Computed values

We ran transition-state theory on r2SCAN+rVV10 (no better than guessing on published processes) on the initial uptake of (2,4-dimethylpentadienyl)(ethylcyclopentadienyl)ruthenium with no inhibitor on bare TiN(100) surface versus an amorphous SiO2 surface with 4.1 OH per nm² (precursor at 10 Pa) (remark: this method missed its lab check on sticking probabilities; first steps on ideal surfaces, not a film's selectivity; one patch of a glass that a learned potential made; the limits are for a further step that takes 1 s or no time; the slab has a lower form; this approach missed its lab check on selectivity; uptake on SiO2 is rough; uptake on TiN(100) may be too high) and found that its lower limit of lg(r_TiN(100)/r_SiO2) at 150 °C is -6.9, its lower limit of lg(r_TiN(100)/r_SiO2) at 250 °C is 0.0, its lower limit of lg(r_TiN(100)/r_SiO2) at 350 °C is -2.7, its upper limit of the base-10 logarithm of the uptake rate on TiN(100) relative to SiO2 at 150 °C is 3.4, its upper limit of the base-10 logarithm of the uptake rate on TiN(100) relative to SiO2 at 250 °C is 2.6 and its upper limit of the base-10 logarithm of the uptake rate on TiN(100) relative to SiO2 at 350 °C is 1.1.